| Crystal | Space group | System | Method | Remark | Result |
|---|---|---|---|---|---|
| zincblende ZnS | - | (Vac_Zn–Na_Zn) defect complex, lowest-energy structure taken separately for each charge | hybrid DFT (HSE06) | the pair may not be bound; an unsure charge correction; not checked against measurements | pressure dependence of the (-1/-3) level above EV, d(ET − EV)/dP 6 meV/GPa; pressure derivative of the (-1/-3) level depth below the conduction-band minimum 57 meV/GPa |
| ZrSiO₄ | I4₁/amd | Cr_Zr defect | hybrid DFT (HSE06) | this method missed its lab check on levels | ZPL energy for hole capture by the -2 charge state 4.37 eV; Franck-Condon shift dFC for capture of a hole by a center of charge -2 1.50 eV; average vibrational quantum for hole capture by a center of charge -2 61 meV; lower-bound estimate of the Huang–Rhys parameter S for hole trapping in charge state -2 24.4; ΔEb (classical, nonradiative hole capture, q = -2) 1.38 eV; peak photon energy emitted if hole capture by the -2 charge state is radiative 2.87 eV |
| pre-reactive complex for gas-phase ligand exchange between MoF₅ and AlH(CH₃)₂ to form MoHF₄ and Al(CH₃)₂F | - | doublet state | PW6B95-D3(BJ)//ωB97X-D3(BJ) | not checked against measurements | relative enthalpy ΔH at 298 K (isolated reactants taken as zero) -137.1 kJ/mol |
| the aqueous cleavage of the Si-N bond of Si(OSiH3)2(NH2)-NHSiH3 (a cluster model of silicon oxynitride) by H3PO4 with H3O⁺ | - | 3 further explicit waters, etchant at 1 mol/L, its parts already together, associative path | LC-ωPBE-D3(BJ)/SMD//B3LYP-D4 | this method missed its lab check | free energy of the pre-reaction complex with respect to the isolated reactants at 25 °C -18.1 kJ/mol; ΔG_TS1 relative to the sum of the isolated reactants (Si–O bond making, T = 25 °C) -6.4 kJ/mol; Gibbs free energy of the first intermediate (adduct) relative to the separated reactants at 25 °C -26.7 kJ/mol; relative free energy of the second transition structure (H transfer) at 25 °C, with the sum of the isolated reactants set to zero -23.7 kJ/mol; second-intermediate free energy referenced to the free reactants (adduct, 25 °C) -49.0 kJ/mol; Gibbs energy ΔG of the Si–N bond-breaking transition state TS3 at 25 °C referenced to infinitely separated reactants -25.3 kJ/mol |
| a free-standing (001) film of 6 cation layers cut from antipolar orthorhombic (Pbca) ZrO2 | - | indexed on a 10.1 × 5.3 × 5.1 Å cell, bare, doped with 2 N for O and 1 O vacancy per 53 Å² cell, dopants in the second cation layer | r2SCAN on r2SCAN+rVV10 geometries | not checked against measurements; includes a lasting rearrangement of the host; includes a move of the O vacancy to the surface | N solution energy E_sol (NH₃ as source, H₂O as by-product) 2.647 eV per N; doping-induced change in the vacuum level difference (dopant-side surface minus opposite surface) 0.72 eV |
| amorphous indium gallium zinc oxide with an atomic ratio of In:Ga:Zn = 3:1:2 | - | In atom (with a share of the trapped electrons; neighbours O at 2.20, 2.26, 2.28, 2.40 and 2.59 Å; nearest metal In at 2.90 Å; 2.02 Å from the defect) at an O vacancy (charge 0; the missing O was bonded to 4 In; nearest metals In at 2.0 Å, In at 2.1 Å, In at 2.2 Å, In at 2.6 Å and Ga at 3.5 Å) | DFT (r2SCAN) | such values missed their lab check, which had only other elements; a learned potential made the glass; includes a lasting rearrangement of the glass | indium-115 quadrupolar coupling C_Q -174 MHz; electric field gradient asymmetry parameter 0.41 |
| the reaction O3* → O2* + O* on Ir(111) precovered with 1.9 hfac per nm² | - | 1.61 nm² cell, hfac: hexafluoroacetylacetonate | harmonic transition-state theory on RPBE//rev-vdW-DF2 | no saddle, as the path falls straight to the products | common logarithm of the rate constant of the back reaction in s⁻¹ per site, at 300 °C and unit coverages -5.4; log10 of the reactive sticking coefficient at 300 °C, neglecting site blocking by the layer 0.0 |
| cubic GaAs | - | (Vac_As–S_As) defect complex, spin state with total moment 0 μB for defect charge 0 and 1 μB for defect charge -1 | DFT (r2SCAN) | the same atoms are lower as another defect; it has rearranged away from the named sites; from an extrapolated curve; such values missed their lab check | reorganization energy in charge state 0, from the optimized geometry of charge state -1 0.28 eV |
| dissociation of adsorbed Si₃H₈ into adsorbed SiH₃SiHSiH₃ and H on the Si-terminated C54-TiSi₂(111) surface precovered with 10.3 CH₃/nm² | - | supercell area of 1.36 nm² | harmonic transition-state theory on RPBE//rev-vdW-DF2 | the surface itself rearranges; it may split as it lands; the layer has a lower arrangement that the search missed; the layer rearranges into a lower form than its reference; may include a further rebuilding of the surface; the barrier may be too low, as DFT didn't follow the whole path; the reactant is unbound in this method, so this means little | lg(k_fwd/s⁻¹) at 200 °C -10.5; lg(k_fwd/s⁻¹) at 300 °C -6.6; lg(k_fwd/s⁻¹) at 400 °C -3.9 |
| reaction AlH3(N(CH3)3)* → AlH2(N(CH3)3)* + H* on Rh(111) precovered with 1.9 acac per nm² | - | 1.57 nm² cell, acac: acetylacetonate | RPBE//rev-vdW-DF2 | the top lies below the separated reactants or products | apparent activation energy relative to the gas-phase reactant -2.14 eV |
| bare Ru(0001) | - | band of the bend of CH bonded to two C and Ru (mixed with the bend of CH bonded to two C; the 3rd highest in wavenumber of 6 such; 2 modes per cell) at the reacting site before the step C5H5* + H* → CpH (earlier: CpH dissociates at a bond to H), 1.0 nm² cell | r2SCAN+rVV10 | - | relative contribution of the named vibration to the band 62 % |
| amorphous ternary oxide containing indium and zinc in a mole ratio of 2 to 1 | - | In atom (bonded to 6 O; 2.48 Å from the defect) at interstitial H (charge +1; as a hydroxyl; nearest metals Zn at 2.4 Å, In at 2.5 Å, Zn at 2.5 Å, In at 2.9 Å and Zn at 3.1 Å) | DFT (r2SCAN) | not checked against measurements; a learned potential made the glass; without the cell's charged background, about 0.2 eV higher per unit of positive charge; with the core hole its sign may differ | In 1s BE shift (initial state only) vs. mean In BE of the defect-free film -0.21 eV; ΔEB(In 1s, initial state) with respect to the same site in the defect-free cell 0.23 eV |
| Zr | P6₃/mmc | Fᵢ defect, ground-state site, F–Zr coordination number 6, fluorine uptake from HF with H₂ evolution | PBEsol on rescaled r2SCAN geometries | not checked against measurements | solution energy without ZPE correction -0.96 eV; energy of dissolution (r2SCAN ZPVE included) -1.02 eV |
| In on Ni's site in amorphous Ni60Nb40 | - | mean over sites | RPBE on r2SCAN geometries | not checked against measurements; a learned potential made the glass; only 1 site gave a value; sites were chosen for an easy hop of the host's atom | solute–vacancy binding energy for an adjacent Ni vacancy (positive = attraction) 0.22 eV; migration energy for exchange with a neighbouring Ni vacancy 0.01 eV |
| amorphous indium gallium zinc oxide with an atomic ratio of In:Ga:Zn = 4:2:3 | - | O atom (bonded to 3 In and 1 Zn; 2.56 Å from the defect) at an O vacancy with one H 3.5 Å away (charge -1; as H on metal; the missing O was bonded to 3 In and 1 Zn; the metals nearest to the vacant site are In at 1.9 Å, In at 2.2 Å, In at 2.2 Å, In at 2.4 Å and Zn at 2.9 Å) | HSE06 on r2SCAN geometries | such values missed their lab check; a learned potential made the glass; it may ionize in a larger cell; metals trap two of the electrons, and in HSE06 such forms are almost never as stable as charge +1; the sign means little, as η is near 1 | ¹⁷O quadrupolar coupling constant C_Q -3.41 MHz |
| amorphous indium gallium zinc oxide with an atomic ratio of In:Ga:Zn = 1:4:1 | - | O atom (bonded to 1 In, 2 Ga and 1 Zn; 3.58 Å from the defect) at an O vacancy (charge +2; the missing O was bonded to 2 In and 1 Ga; nearest metals In at 2.3 Å, Ga at 2.7 Å, In at 2.8 Å, Ga at 3.1 Å and Ga at 3.3 Å) | DFT (r2SCAN) | not checked against measurements; a learned potential made the glass; without the cell's charged background, about 0.2 eV higher per unit of positive charge; with the core hole its sign may differ | O 1s BE shift (initial state only) vs. mean O BE of the defect-free film 0.35 eV; ΔEB(O 1s, initial state) with respect to the same site in the defect-free cell 0.01 eV |
| SiF₄ on the (111) face of fluorinated bixbyite In₂O₃ with 3.4 bridging F/nm² | - | not dissociated, surface concentration 0.56E14 cm-2 | ωB97M-V//r2SCAN+rVV10 | not checked against measurements; a bond of the surface opens | adsorption energy, negative when adsorption is favourable -1.15 eV |
| alpha-quartz SiO2 | P3221 | S on O's site next to Zr on Si's site, net spin 0 μB at charge +2 and 1 μB at charge +1, in a metastable form at charge +2 | HISS | it has rearranged away from the named sites; a lower electronic state was found; such values missed their lab check | vertical emission energy for radiative capture of an electron by the defect in charge state +2 3.63 eV; vertical absorption energy for exciting a valence band electron to the defect at charge +2 5.34 eV |
| bare hexagonal La2O3(0001) | - | ordered monolayer of the thiol C8H18S (R-SH → RS* + H*, R = octyl, H* on a surface anion), 2.99 molecules per nm², 2 per cell | BEEF-vdW on rev-vdW-DF2 geometries | this kind of calculation missed its lab check; such changes were mostly too negative; includes a rearrangement of the surface | work function shift ΔΦ on coating (vacuum-level step, excluding band bending) -0.31 eV |
| wurtzite-type Zn₀.₆₇Mg₀.₃₃O with strontium substituted on 4.17% of the cation sites | - | zero stress, one Zn₃₀Mg₁₆Sr₂O₄₈ SQS supercell, coherent switching path through the planar layered-hexagonal structure | DFT (PBEsol) | not checked against measurements | ferroelectric switching energy barrier 66.3 meV per formula unit; energy of the switched state referenced to the as-built state, dopants staying on the same sites 0.8 meV per formula unit; Ps = ΔP/2 along the c axis 79.8 μC/cm² |
| oxidative addition reaction CoH(PF₃)₃ + Si₂H₆ → CoH(SiH₃)₂(PF₃)₃ in the gas phase | - | - | ωB97X-D3(BJ) | - | Δ‡S at 298 K and 1 bar (singlet PES, referenced to separated reactants) -182.7 J/(mol K); ZPE(TS) − ΣZPE(isolated reactants) for the singlet path 5.9 kJ/mol |
| amorphous indium gallium zinc oxide with an atomic ratio of In:Ga:Zn = 5:1:3 | - | Zn atom (neighbours O at 1.97, 2.04, 2.07 and 2.16 Å; H at 1.73 Å; nearest metal In at 2.99 Å; 1.52 Å from the defect) at an O vacancy holding one H (charge -1; as H on metal; the missing O was bonded to 1 In, 1 Ga and 1 Zn; nearest metals Zn at 1.5 Å, In at 2.1 Å, Ga at 2.5 Å, Zn at 3.3 Å and Zn at 3.4 Å) | DFT (r2SCAN) | not checked against measurements; a learned potential made the glass; it may ionize in a larger cell; metals trap two of the electrons, and in HSE06 such forms are almost never as stable as charge +1; without the cell's charged background, about 0.2 eV higher per unit of positive charge; with the core hole its sign may differ | Zn 1s BE shift (initial state only) vs. mean Zn BE of the defect-free film -0.25 eV; ΔEB(Zn 1s, initial state) with respect to the same site in the defect-free cell -0.18 eV |
| (2̄01) slab in vacuum with 6 cation layers cleaved from bulk θ-Al₂O₃ (space group C2/m) | - | 2 HF adsorbed per side per 41 Å², (2×1) surface unit cell, indices of the 11.8 × 2.9 × 5.6 Å bulk cell | r2SCAN+rVV10 | not checked against measurements | mean surface M–(μ_2-F) bond distance 1.93 Å; average Bader charge of 2-fold coordinated surface F -0.90 e; mean surface M–(μ_3-F) bond distance 1.99 Å; average Bader charge of 3-fold coordinated surface F -0.91 e; mean surface M–(μ_3-O) bond distance 1.84 Å; average Bader charge of 3-fold coordinated surface O -1.65 e |
| Ta₂N | P3̄1m | Heᵢ defect, ground-state configuration, He adjacent to 3 Ta and 3 N | DFT (r2SCAN) | - | QTAIM atomic charge q(He) -0.14 e; volume of the He atom's Bader basin 3.7 Å3 |
| BH adsorbed on Pt(111) | - | - | optB88-vdW//rev-vdW-DF2 | the same calculation in rev-vdW-DF2 missed its lab check | formation energy w.r.t. BH₃(g) + H₂(g) -2.23 eV |
| H/Si(110) (H-capped everywhere but the reacting site) | - | band of the bend of SiH bonded to Ge and two Si (2 modes per cell) beside the reacting site before the step SiHCl3(g) → SiHCl2* + Cl* (at two bonded surface atoms (bare Ge and bare Ge)), 1.3 nm² surface cell | DFT (PBEsol) | - | intensity-weighted average harmonic wavenumber 581 cm-1 |
| BH₃(ads) → BH₂(ads) + H(ads) on acetylacetonate-covered Mo(321) (1.8 ligands/nm²) | - | 1.67 nm² cell, acac: acetylacetonate | harmonic transition-state theory on rev-vdW-DF2 | this method missed its lab check on clean surfaces' barriers; the layer has a lower arrangement that the search missed | lg(k_fwd/s⁻¹) at 200 °C 13.0; lg(k_fwd/s⁻¹) at 300 °C 13.1; lg(k_fwd/s⁻¹) at 400 °C 13.1; common logarithm of the rate constant of the back reaction in s⁻¹ per site, at 300 °C and unit coverages 6.6 |
| Al-doped GaAs (F-43m, 3.4×10²⁰ cm⁻³, 1.56% of Ga sites substituted) | - | periodic dopants in charge state q = 0, undoped lattice parameters from r2SCAN, w/o SOC | DFT (r2SCAN) | not checked against measurements | relative conduction band velocity at EF assuming one electron per dopant (doped over undoped, with the dopant-array band-folding correction) 1; unfolded conduction-band spectral weight at the Fermi level expected for one electron per dopant 99 %; Al character of the CB (at EF for 1 e⁻ per dopant) 0.3 %; replaced-atom character of the undoped conduction band at the energy corresponding to a filling of one electron per dopant 0.9 % |
| amorphous ternary oxide containing indium and gallium in a mole ratio of 3 to 1 | - | O atom (bonded to 4 In; 3.24 Å from the defect) at an O vacancy holding one H (charge -1; as H on metal; the missing O was bonded to 3 In and 1 Ga; nearest metals Ga at 1.7 Å, In at 1.9 Å, In at 2.4 Å, In at 2.5 Å and In at 3.6 Å) | DFT (r2SCAN) | such values missed their lab check; a learned potential made the glass; it may ionize in a larger cell; metals trap two of the electrons, and in HSE06 such forms are almost never as stable as charge +1 | ¹⁷O quadrupolar coupling constant C_Q -2.16 MHz; electric field gradient asymmetry parameter 0.80 |
| 4H-SiC | P6₃mc | defect pair of vanadium on the silicon site and magnesium on the silicon site, 4H polytype, charge +1, spin 1, on the hexagonal site of Si and the quasi-cubic site of Si, about Cs symmetry, nucleus: C with 4 Si at 1.88 to 1.90 Å, 2.9 Å from the atom with the most spin, mean of 2 alike | PBEsol on HSE06 geometries | - | A_iso(¹³C) 3.47 MHz; anisotropic ¹³C HFC A_aniso (A∥ = A_iso + 2A_aniso) 3.02 MHz; net spin within the atom's Voronoi cell 0.060 electrons |
| homogeneous gas-phase protolytic reaction between SiI(CH₃)₃ and HI producing SiI₂(CH₃)₂ and CH₄ | - | - | CCSD(T)//ωB97X-D3(BJ) | - | ΔH_rxn at 298 K -82.2 kJ/mol |
| Mg,Ta:HfO₂, orthorhombic Pbcn, 3.12% Mg + 6.25% Ta on cation sites | - | fully relaxed Hf₂₉Ta₂MgO₆₄ supercell, one special quasi-random structure | HSE06 on r2SCAN+rVV10 geometries | not checked against measurements | highest occupied level relative to that of the polar Pca2_1 phase, aligned at the anions -0.29 eV; CBO with respect to the polar Pca21 phase, aligned at the anions 0.19 eV |